Compound  Space group  Theory  Mass per unit volume [g/cm3]  Cohesion energy [eV per atom]  Total DOS at the Fermi energy [per eV per atom]
LiIrGe4  I4/mcm  DFT-r2SCAN  8.59  4.28  0.15